{"formula": "gaseous AsMe", "case": "name: methylarsenic", "xc": "PBE0-D3(BJ)//ωB97X-D3(BJ)", "first adiabatic ionization energy [eV]": 8.60}
{"formula": "gaseous NF3", "case": "name: nitrogen trifluoride", "xc": "r²SCAN-D4//ωB97X-D3(BJ)", "remark": "not checked against measurements", "first adiabatic ionization energy [eV]": 12.22, "adiabatic electron affinity EA_ad (pronounced bond stretching in the anion) [eV]": 1.49, "VDE (pronounced bond lengthening in the anion) [eV]": 3.29}
{"formula": "gaseous SnCl(OiPr)", "case": "name: chloro(isopropoxo)tin", "xc": "ωB97M-V//ωB97X-D3(BJ)", "remark": "not checked against measurements", "first adiabatic ionization energy [eV]": 9.07}
{"formula": "gaseous AsH2(NEtMe)", "case": "name: (ethylmethylamino)arsine", "xc": "CCSD(T)//ωB97X-D3(BJ)", "remark": "not checked against measurements; the ion is at best metastable", "first adiabatic ionization energy [eV]": 7.72, "AEA [eV]": -0.66}
{"formula": "gaseous BClBr", "case": "name: bromochloroboron", "xc": "PBE0-D3(BJ)//ωB97X-D3(BJ)", "first adiabatic ionization energy [eV]": 7.32}
{"formula": "gaseous XeF", "case": "name: xenon monofluoride", "xc": "ωB97M-V//ωB97X-D3(BJ)", "remark": "not checked against measurements", "first adiabatic ionization energy [eV]": 10.51, "vertical first electron affinity [eV]": 2.94, "adiabatic electron affinity EA_ad (anion fragments into a weakly bound complex) [eV]": 3.34, "vertical photodetachment energy of the anion (loosely associated fragments) [eV]": 3.52}
{"formula": "gaseous NMe2Pr", "case": "name: N,N-dimethylpropylamine", "xc": "r²SCAN-D4//ωB97X-D3(BJ)", "first adiabatic ionization energy [eV]": 7.27}
{"formula": "gaseous Te(NMe2)2", "case": "name: bis(dimethylamido)tellurium", "xc": "r²SCAN-D4//ωB97X-D3(BJ)", "remark": "not checked against measurements", "first adiabatic ionization energy [eV]": 6.83, "AEA [eV]": 0.73, "vertical detachment energy (VDE) of the anion [eV]": 1.55}
{"formula": "gaseous MnF3", "case": "name: manganese trifluoride", "xc": "r²SCAN-D4//ωB97X-D3(BJ)", "remark": "not checked against measurements", "first adiabatic ionization energy [eV]": 11.15, "vertical first electron affinity [eV]": 1.98, "AEA [eV]": 2.87, "vertical detachment energy (VDE) of the anion [eV]": 4.07}
{"formula": "gaseous VOF2", "case": "name: difluorooxovanadium", "xc": "ωB97M-V//ωB97X-D3(BJ)", "remark": "not checked against measurements", "first adiabatic ionization energy [eV]": 10.50, "vertical first electron affinity [eV]": 1.79, "AEA [eV]": 2.28, "vertical detachment energy (VDE) of the anion [eV]": 2.77}
{"formula": "gaseous CF3CF2CHF", "xc": "ωB97M-V//ωB97X-D3(BJ)", "remark": "not checked against measurements", "first adiabatic ionization energy [eV]": 9.47}
{"formula": "gaseous WF6", "case": "name: tungsten hexafluoride", "xc": "CCSD(T)//ωB97X-D3(BJ)", "remark": "not checked against measurements", "first adiabatic ionization energy [eV]": 13.86, "vertical first electron affinity [eV]": 2.59, "AEA [eV]": 3.16, "vertical detachment energy (VDE) of the anion [eV]": 3.65}
{"formula": "gaseous C4H7O2 (SMILES [CH]1COCCO1)", "xc": "ωB97M-V//ωB97X-D3(BJ)", "remark": "not checked against measurements", "first adiabatic ionization energy [eV]": 6.36}
{"formula": "gaseous AlH2(NEt2)", "case": "name: (diethylamido)dihydridoaluminium", "xc": "ωB97M-V//ωB97X-D3(BJ)", "remark": "not checked against measurements", "first adiabatic ionization energy [eV]": 7.91}
{"formula": "gaseous RuBr3", "case": "name: ruthenium tribromide", "xc": "ωB97M-V//ωB97X-D3(BJ)", "remark": "not checked against measurements; a ground state's spin is unsure", "first adiabatic ionization energy [eV]": 9.30}
{"formula": "gaseous SnH2(NMe2)", "case": "name: (dimethylamido)dihydridotin", "xc": "ωB97M-V//ωB97X-D3(BJ)", "remark": "not checked against measurements", "first adiabatic ionization energy [eV]": 6.64, "vertical first electron affinity [eV]": 1.23, "AEA [eV]": 1.89, "vertical detachment energy (VDE) of the anion [eV]": 2.58}